First-principles data

With LDA on r2SCAN+rVV10 geometries, we obtain for Ta substituting for Ti at the 180° domain wall on (100) in tetragonal BaTiO$_3$ (with a and b clamped to SrTiO3, charge +1, defect at (0.5, 0.5, 0.5) of the non-polar parent's cell, one defect per 65 Å² of wall, wall moving held flat) (remark: not checked against measurements; uncorrected for its images' field, which can attract the wall; may not be converged with the cell's length) an E$_b$ (wall step through the defect, easier direction) of 0.242 eV, a domain-wall step barrier through the defect, harder direction of 0.242 eV, a highest overall energy barrier for domain-wall motion past the defect in the easier direction of 0.356 eV and an overall barrier to wall passage through the defect, higher-barrier direction of 0.357 eV.